First-principles data

Crystal, Symmetry, Case, Method, Remark, Result
CH3CH2I* → CH3CHI* + H* step on an Ru(0001) slab with 1.9 chd per nm² already adsorbed, -, "1.59 nm² cell, chd: 1,3-cyclohexadiene", optB88-vdW//rev-vdW-DF2, "the same calculation in rev-vdW-DF2 missed its lab check on clean surfaces' barriers; only an estimate, as no saddle converged; further bonds break past the saddle; the top lies below the separated reactants or products", activation barrier relative to the adsorbed reactant 0.71 eV
monoclinic HfO2, P21/c, "Sc on Hf's site next to Ta on Hf's site, charge +1, spin 1/2, about C1 symmetry, nucleus: Sc with 7 O at 2.05 to 2.31 Å, part of the defect, 2.19 Å from the atom with the most spin", DFT-HSE06, transition-metal guests' couplings missed their lab check, ⁴⁵Sc isotropic hfc constant -12.1 MHz; ⁴⁵Sc dipolar hyperfine coupling constant T (A_∥ = a_iso + 2T) -0.30 MHz
rhombohedral Bi2Te3, R-3m, "Ba on Bi's site, with the pure elements as reservoirs", DFT-HSE06, not checked against measurements, E_form (E_F at midgap) -2.69 eV; stable charge state q at midgap E_F -1 e; charge-state +1 formation energy (E_F at the VB maximum) -2.32 eV; charge-state -1 formation energy (E_F at the VB maximum) -2.26 eV
4H-CSi, -, "Au_i center, 4H polytype, charge +2, spin 1/2, about Cs symmetry, nucleus: C with 4 Si at 1.86 to 1.89 Å, 2.85 Å from the atom with the most spin, mean of 2 alike", DFT-HSE06, -, ¹³C Fermi contact term a 11.0 MHz; ¹³C anisotropic hyperfine parameter b (A∥ = a + 2b) 4.98 MHz; spin density integrated over the atom's Voronoi cell 0.044 electrons; s-orbital spin population in the atom's PAW sphere 0.003 electrons; net p-electron spin within the atom's projector augmented-wave sphere 0.026 electrons
"surface Rh(CH2CHCH2)(CO)2 splitting into Rh(CO)2 and CH2CHCH2, all adsorbed, on Al/Rh-terminated RhAl(110) precovered with 2.0 CH2CHCH2 per nm²", -, in-plane cell area 1.01 nm², rev-vdW-DF2, the saddle has no imaginary mode on a rigid slab; the saddle is mainly another motion than the bond's breaking, breaking Rh-C bond distance at the TS 3.40 Å; Bader charge on the adsorbate in the transition state (net) -1.61 e; ΔZPE‡ (forward) -0.05 eV
HfO4Zr, Pc, "Sr_Hf–Ta_Hf center, polar orthorhombic phase, Hf and Zr in alternate (001) planes, charge -2, spin 1/2, about C1 symmetry, nucleus: O with 2 Zr at 2.09 to 2.12 Å, 1 Ta at 2.14 Å and 1 Sr at 2.33 Å, 2.14 Å from the atom with the most spin", DD-PBE0 on HSE06 geometries, -, ¹⁷O isotropic hyperfine coupling constant 1.58 MHz; anisotropic ¹⁷O hyperfine coupling constant b (A∥ = a + 2b) -3.60 MHz; oxygen-17 quadrupole coupling constant (QCC) 2.27 MHz; spin density integrated over the atom's Voronoi cell 0.038 electrons
sapphire (Al2O3), -, "Ca_Al–Si_Al center, charge -1, spin 1/2, about C1 symmetry, nucleus: O with 3 Al at 1.79 to 1.91 Å, 2.3 Å from the atom with the most spin", DFT-HSE06, this charge is never the stable one, ¹⁷O HFC principal value A_ii (lowest in magnitude) -76.0 MHz; intermediate-magnitude principal value of the ¹⁷O hyperfine tensor -76.2 MHz; ¹⁷O A-tensor eigenvalue of largest magnitude -108 MHz; core contribution to the ¹⁷O Fermi contact term 7.26 MHz
amorphous In-Ga-Zn oxide (In:Ga:Zn = 1:4:1), -, "O atom (bonded to 1 In and 2 Ga; 2.90 Å from the defect) at interstitial H (charge +1; as a hydroxyl; nearest metals Zn at 2.4 Å, Ga at 2.6 Å, In at 2.7 Å, Ga at 2.9 Å and Ga at 3.3 Å)", HSE06 on r2SCAN geometries, such values missed their lab check; a learned potential made the glass, ¹⁷O NMR quadrupolar coupling parameter C_Q 5.60 MHz
CuInP2S6-type monolayer of CuLaP2S6, -, "polar-start relaxation, P pointing down", DFT-r2SCAN, not checked against measurements; another form is lower than the polar one, calculated energy band gap 2.27 eV
Si2W, I4/mmm, Ga_Si center, DFT-r2SCAN, -, q_Bader(Ga) 0.15 e; μ(Ga) 0 μ_B; relaxation volume 2.4 Å^3; d_min(Ga-Si) 2.58 Å; d_min(Ga-W) 2.63 Å
wurtzite AlN, P63mc, "Sc_Al–Zr_Al center, charge 0, spin 1/2, about C1 symmetry, nucleus: Zr with 4 N at 2.04 to 2.12 Å, part of the defect and with the most spin", DD-PBE0 on HSE06 geometries, "hardly checked against measurements for such a metal; much of the isotropic part may be the PAW potential's error; the isotropic part is numerically unsure by about 3 MHz; the orbital term is left out, and may be large; the isotropic part lacks core polarization", isotropic hyperfine parameter a for zirconium-91 -33.8 MHz
"hydroxylated monoclinic ZrO2(-111), with 4.5 bridging OH per nm²", -, "N atom (bonded to 2 C and Hf, and to Zr of the surface; one of 2 alike) of intact adsorbed Hf(NMe2)4, coverage 0.75 per nm²", r2SCAN ΔSCF on r2SCAN+rVV10 geometries, "its lab check passed, but had no case like this; a bond of the surface opens", "E_B(N 1s) (adsorbate-free surface E_vac = 0, calibrated to one experimental line) 402.41 eV"
otherwise adsorbate-free GaAs(110) surface, -, "reaction AsH2C(CH3)3(g) + Cl* → AsHC(CH3)3* + HCl(g) (exchange with a surface group; the molecule's H atom bonds to the surface group's Cl atom, and the rest of the molecule stays on the surface) at a surface Ga atom, neighbouring As atom carrying H, lateral cell area 1.35 nm²", r2SCAN+rVV10, not checked against measurements; no saddle was found, energy barrier measured from the adsorbed state 1.86 eV
bare Ni(111) surface, -, "ordered monolayer of the phosphonic acid C11H25O4P (R-PO(OH)2 → RPO3H* + ½ H2, R = 11-hydroxyundecyl), molecules packed at 3.21 per nm², 1 to a cell", BEEF-vdW on rev-vdW-DF2 geometries, this kind of calculation missed its lab check; such changes were mostly too negative, work-function modification Δϕ due to the coating -0.95 eV
amorphous In-Ga-O with In:Ga = 3:1, -, "O atom (bonded to 4 In; 3.87 Å from the defect) at interstitial H (charge -1; as a hydroxyl; nearest metals In at 2.6 Å, In at 2.6 Å, In at 3.0 Å, In at 3.0 Å and Ga at 3.2 Å)", LAK on r2SCAN geometries, "such values missed their lab check; a learned potential made the glass; it may ionize in a larger cell; metals trap two of the electrons, and in HSE06 such forms are almost never as stable as charge +1; includes a lasting rearrangement of the glass", ¹⁷O NMR quadrupolar coupling parameter C_Q -2.48 MHz
the aqueous cleavage of the Ge-Ge bond of GeH2(GeH3)-GeH3 (a cluster model of germanium) by HF, -, "6 further explicit waters, etchant at 1 mol/L, direct path with no adduct", r2SCAN-D4/SMD//B3LYP-D4, this method missed its lab check, "Gibbs free energy of the reactant complex relative to the separated reactants at 25 °C 23.8 kJ mol⁻¹; relative free energy of the transition state with respect to the separated reactants, Ge-F forms, Ge-Ge breaks and H transfers, 25 °C 152.4 kJ mol⁻¹; Gibbs energy ΔG of the post-reactive complex relative to the reactants at infinite separation (25 °C) 50.6 kJ mol⁻¹"
gas-phase protolysis SiH(N(CH3)2)3 + CH3SH → Si(N(CH3)2)3(SCH3) + H2, -, -, PW6B95-D3(BJ)//ωB97X-D3(BJ), the same calculation in ωB97M-V missed its lab check on activation energies, singlet TS enthalpy relative to isolated reactants (T = 298 K) 159.3 kJ mol⁻¹
hydrogen interstitial (H_i) in a-In-Ga-Sn-O with In:Ga:Sn = 1:1:1, -, "mean over sites, E_F = E_CBM, vs. ½H2", DD-PBE0, a learned potential made the glass; not checked against measurements, E^f (q = +1) -0.69 eV; formation energy in charge state -1 (hydride configurations only for charge -1) 1.01 eV
GaInO4Zn, P2/m, "Sn_In–Zn_Ga center, ordered cation arrangement, at the In site with 6 O nearest neighbours, mean distance 2.19 Å, net magnetization 1 μB in charge state +1 and 0 μB in charge state 0", HISS, this method missed its lab check, (+/0) donor level above the valence band 0.89 eV; (+/0) donor level below the conduction band 3.15 eV
the first intermediate in the aqueous cleavage of the Si-O bond of Si(OH)2F-OSiH3 (a cluster model of SiO2) by HF, -, "1 further explicit water, etchant at 1 mol/L, associative path; at this point: adduct", ωB97M-V/SMD//B3LYP-D4, -, Si-O Wiberg bond order (bond to the leaving group) 0.70; intrinsic atomic orbital (IAO) charge on the Si center 1.99 e; leaving O atom charge (IAO) -1.03 e
bare Cu(100) surface, -, "ordered monolayer of the sulfonic acid C10H5F17O3S (R-SO3H → RSO3* + ½ H2, R = 1H,1H,2H,2H-perfluorodecyl), molecules packed at 3.16 per nm², 1 to a cell", rev-vdW-DF2, this kind of calculation missed its lab check; such changes were mostly too negative, work-function modification Δϕ due to the coating -0.06 eV
orthorhombic F3Y, -, "H_F center, 8d site, nearest neighbors 3 Y + 8 F, mean bond length 2.55 Å", DD-RSH-CAM, -, "nearest-neighbour H–F distance, charge state +2 1.07 Å; H dopant offset from the lattice site at q = +2 1.65 Å; nearest-neighbour H–Y distance, charge state 0 2.27 Å; H dopant offset from the lattice site at q = 0 0.02 Å; nearest-neighbour H–Y distance, charge state -2 2.11 Å; H dopant offset from the lattice site at q = -2 0.89 Å"
single Al adatom on Al(111) with a 3:1 Al:Ti mixed surface layer, -, -, RPBE, not checked against measurements; the added element's arrangement is assumed, lowest-barrier direction's hop activation energy 0.072 eV
CoSi, P213, "B20 structure, in tension along [100], other stresses relaxed", DFT-r2SCAN, -, interatomic distance of the most elongated Co-Si neighbor pair at 27.5% strain in tension 3.349 Å; interatomic distance of the most elongated Co-Si neighbor pair at 30% strain in tension 3.596 Å
bare β-Si3N4(0001), -, "W atom (in F3W; bonded to 3 F, and to 3 N of the surface) of the adsorbed product of the step WF5* → WF4* + F* (earlier: WF6 dissociates at its bond to F), coverage 0.67 per nm²", HSE06 ΔSCF on r2SCAN+rVV10 geometries, "not checked against measurements; the surface is metastable, as it has a lower form; the product may have lower forms; less sure, as electrons probably drifted into a level that the hole pulls down; less sure for a transition metal in a compound", W 4f7/2 chemical shift referenced to the tungsten atom bonded to 6 F in the free WF6 molecule -5.12 eV
O2* dissociation to 2 O* on Cp/Ir(111) at 1.9 Cp/nm², -, in-plane cell area 1.61 nm², optB88-vdW//rev-vdW-DF2, the same calculation in rev-vdW-DF2 missed its lab check on clean surfaces' barriers; an adsorbed state may be short-lived; the layer has a lower arrangement that the search missed, activation barrier relative to the adsorbed reactant 0.04 eV
AlAs, F-43m, "uniaxial tension along [111] superimposed on a constant hydrostatic pressure of 8 GPa, other stress components relaxed, stress and strain relative to the hydrostatic state", HSE06 on r2SCAN geometries, not checked against measurements, "ideal strength in tension, estimated at the strain where the r2SCAN stress peaks 24.8 GPa"
slab of Ge(111) whose top-layer atoms are each capped with one H, -, "etch step (*Ge)GeHCl2 + HF(g) + H2O(g) → *GeH + GeHCl2F(g) + H2O(g) (HF breaking the last Ge-Ge back bond, with H2O as the proton's relay), simulation cell of 1.25 nm²", rev-vdW-DF2//r2SCAN+rVV10, r2SCAN+rVV10 missed its lab check on barriers; a lower path may exist, "activation energy E_a with respect to the adsorbed reactant state 1.89 eV; ΔE‡ measured from the separated reactants 1.06 eV; backward activation energy E_a,b (adsorbed products as reference) 1.22 eV; overall activation barrier including desorption (largest uphill energy difference from any state to a later one) 1.89 eV"
surface decomposition of SiF3I* to SiF3* + I* on the Si termination of Mo5Si3(110), -, -, rev-vdW-DF2, this method missed its lab check, activation barrier relative to the adsorbed reactant 0.14 eV; E_TS relative to the gas-phase reactant -0.24 eV
PtAl2, Fm-3m, "Ar trapped at a vacancy of Pt, Ar next to 8 Al, including the vacancy's formation, Ar taken from Ar gas, removed Pt referred to the pure element", DFT-r2SCAN, not checked against measurements, heat of solution without zero-point correction 6.44 eV; ZPE-corrected solution energy 6.47 eV
amorphous In-Zn oxide (In:Zn = 2:1), -, "O atom (bonded to 3 In; 2.67 Å from the defect) at interstitial H (charge -1; as H on metal; nearest metals Zn at 1.7 Å, In at 2.1 Å, In at 2.2 Å, In at 3.0 Å and In at 3.0 Å)", HSE06 on r2SCAN geometries, such values missed their lab check; a learned potential made the glass; usually not the lowest form at this charge, ¹⁷O NMR quadrupolar coupling parameter C_Q 4.45 MHz
"hydroxylated anatase TiO2(001), with 4.7 terminal OH per nm²", -, "C atom (in C7H11NTi; bonded to 3 H and N; one of 2 alike) of the adsorbed product of the step O-H* + O-Ti(C5H5)(NMe2)2* → (O)2Ti(C5H5)(NMe2)* + HNMe2 (earlier: TiCp(NMe2)3 binds at O-H and loses NMe2 as HNMe2), coverage 0.78 per nm²", HSE06 ΔSCF on r2SCAN+rVV10 geometries, not checked against measurements; the real surface's full reconstruction is left out; the product may have lower forms, core-level C 1s binding-energy shift (relative to C bonded to 3 H and N in gaseous TiCp(NMe2)3) -0.03 eV